Crystal & Space group & Case & Functional & Remark & Result & experiment \\
\hline
Ag2FeSnS4 & Fmm2 & Ge substituting for Sn, 1 in 4 & PBEsol & - & total magnetic moment per cell 0.000 μ_B; maximum site-projected spin moment 3.002 μ_B & - \\
Ba2Nb2O7 & Cmc2_1 & Sn substitutional on Nb (SnNb) (6-fold site), 1 in 8 & HISS & - & computed largest gap near EF 2.790 eV; computed HOMO-LUMO gap 2.790 eV; total magnetic moment per cell 1 μ_B; maximum site-projected spin moment 0.625 μ_B & - \\
K2LiScCl6 & I4/m & Ba substituting for K, 1 in 10 & PET-OMat-S+D3(BJ) (machine-learned potential) & - & energy of substitution -1.59 eV & - \\
Ti6C2O & P4_2/mnm & (0 0 1) surface, 4.6 Å film & HSEsol & - & computed bandgap 0.00 eV & - \\
Pt5AgSi & P4/mmm & As substituting for Si, 1 in 4 & rMS-RPBEl & doubtful: it includes the strain energy of another functional's geometry & energy of substitution 1.36 eV & - \\
SrHfP2 & R3m & (11-20) surface, 7.6 Å film & r2SCAN+SOC & - & CBM depth below vacuum 3.05 eV & - \\
Ag2AuIn2Sb2 & P-1 & - & MS0 & doubtful: it includes the strain energy of another functional's geometry & enthalpy of mixing ΔH_mix from the C2/m end members Au3In2Sb2 and Ag3In2Sb2 -6.812 meV atom⁻¹ & - \\
Föppl-structure LiO & - & Ag substitutional on Li (AgLi) (site 2 of 2), 1 in 16 & r2SCAN & - & unit-cell parameter a 3.237 Å; lattice parameter c 7.611 Å; mean dopant–neighbour distance over the 6 closest atoms 2.245 Å; ΔV_atom/V_atom 8.427 % & - \\
spinel MnO2 & - & neutral F interstitial defect (F_i), 24-atom cell, O-rich & HSE06 & not the ground state; doubtful: it includes the strain energy of another functional's geometry & formation enthalpy 2.29 eV & - \\
Mg3Au2Zn4 & C2/m & Cd substituting for Zn (next to 2 Au, 6 Mg and 2 Zn), 1 in 16 & HSE06 & - & electronic DOS in a window of about ±0.4 eV centered on the Fermi energy 0.221 states/eV per atom & - \\
KLiHgF6 & P312 & neutral interstitial K (K_i), 27-atom cell, from the pure elements & MS-PBEl & doubtful: it includes the strain energy of another functional's geometry & formation enthalpy -4.86 eV & - \\
TaNbW4Mo2 & P-4m2 & neutral B interstitial, 32-atom cell, from the pure elements & PBEsol & - & formation enthalpy 1.87 eV & - \\
Cs2RbI3Br6 & C2/m & - & PBEsol+D3(BJ) & doubtful & direction-averaged hole mass mh (harmonic mean) 1.365 mₑ & - \\
ZrMoSeTe3 & P3m1 & neutral Zr-on-Mo antisite defect (ZrMo), 24-atom cell & r2SCAN+SOC & - & electronic DOS in a window of about ±0.4 eV centered on the Fermi energy 0.542 states/eV per atom & - \\
zinc-blende InSb & F-43m & Sc substitutional on In (ScIn), 1 in 16 & HISS & - & computed largest gap near EF 0.941 eV; computed HOMO-LUMO gap 0.941 eV & undoped InSb (ZnS type, F-43m): band gap = 0.17 eV (298 K) \\
Sr2CaGa2Ge2 & Immm & (0 1 0) surface, 9.2 Å film & r2SCAN-L & doubtful: it includes the strain energy of another functional's geometry & specific surface energy 0.89 J/m2 & - \\
Y4Ag4Se3STe4 & Pm & - & MACE-MPA-0 (machine-learned potential) & - & arithmetic mean of the Voigt and Reuss shear moduli 14.19 GPa; Hill-averaged Young's modulus 38.97 GPa; highest zone-center phonon frequency of the computed cell 251.8 cm^-1; enthalpy of mixing ΔH_mix from the R-3m end members YAgSeTe and YAgSTe 1.933 meV atom⁻¹; Voigt-Reuss-Hill Poisson ratio ν_VRH 0.374; longitudinal wave velocity of the polycrystalline aggregate 3.441 km/s & - \\
YbOs2Si2 & I4/mmm & Ge substituting for Si, 1 in 10 & MS-B86bl & doubtful: it includes the strain energy of another functional's geometry & energy of substitution 0.46 eV & - \\
2H-TaS2 & - & Cd substitutional on Ta (CdTa), 1 in 8 & HSE06+D3(BJ) & - & energy of substitution 4.41 eV & - \\
Y3ScAg2 & P4/mmm & (110) surface, 10.1 Å film & r2SCAN & - & mean nearest-neighbor separation 3.046 Å; slab thickness between the outermost nuclei 7.818 Å; shortest nearest-neighbor distance 3.001 Å & - \\
WRu4Al3 & I4/mmm & - & r2SCAN & - & electronic DOS in a window of about ±0.2 eV centered on the Fermi energy 0.298 states/eV per atom & - \\
La6GeTe3S2 & C2/m & I substitutional on Te (ITe) (site 2 of 2), 1 in 9 & PET-OMAD-S (machine-learned potential) & - & energy of substitution 0.39 eV & - \\
TiTe2 & R-3m & neutral Te monovacancy (VTe), 36-atom cell & rVV10 & doubtful: it relaxed to a cell whose proportions differ from the given one's by over 8% & electronic DOS in a window of about ±0.4 eV centered on the Fermi energy 0.594 states/eV per atom & - \\
OsRuP4 & P2/m & Co substituting for Ru, 1 in 8 & r2SCAN & - & total magnetic moment per cell 1 μ_B; maximum site-projected spin moment 0.791 μ_B & - \\